Calculated properties

Formula & Symmetry & System & Theory & Remark & Bulk modulus [GPa] & experimental value \\
\hline
Sc₂Ga₂AlN₅ & R3̄m, rhombohedral & - & MACE-MPA-0 (machine-learned potential) & - & 215 & - \\
ThInTe & P4/nmm, tetragonal & - & DFT-PBEsol & - & 75 & - \\
beta-magnesium arsenide & P3̄m1, trigonal & - & PET-OMat-S+D3(BJ) (machine-learned potential) & - & 59 & - \\
HfTaS3Se & P3m1 & - & PBE+D3(BJ) & - & 44 & - \\
InGaAlP3 & P3m1 & on the lattice of InGaAlAs3 & PET-OMat-S (machine-learned potential) & - & 38 & - \\
TiInN2 & P4/mmm & on the lattice of HfTiN2 & DFT-r2SCAN & - & 280 & - \\
Al₃PAs₂ & I4̄m2, tetragonal & - & PET-OMAD-S (machine-learned potential) & - & 72 & - \\
Si₃As₄ & P4̄3m, cubic & on the lattice of Ge3As4 & PET-OMat-S (machine-learned potential) & - & 38 & - \\
Er & Fm-3m & - & PET-OMat-S (machine-learned potential) & not the ground state & 38 & Er (hexagonal, P63/mmc): bulk modulus 46.7 GPa (single crystal, 123 K, adiabatic, from single-crystal elastic constants, Voigt average) \\
In3GaSbAs3 & Pm & - & DFT-PBE & - & 46 & - \\
Hf₃Ti₂Si₃ & P6₃/mcm, hexagonal & - & PET-OMAD-S (machine-learned potential) & - & 132 & - \\
Mg2Cd2SeTe3 & Amm2 & - & DFT-PBE & - & 36 & - \\
MgRe₄O₈ & R3̄m, rhombohedral & - & SevenNet-l3i5 (machine-learned potential) & doubtful: it relaxed to a cell whose proportions differ from the given one's by over 8% & 160 & - \\
ScInN2 & Amm2 & - & PET-OMat-S (machine-learned potential) & - & 178 & - \\
Li2LaSn & Fm-3m & - & MACE-MPA-0 (machine-learned potential) & - & 52 & - \\
SrCdF₄ & P4/mmm, tetragonal & - & DFT-PBE & - & 78 & - \\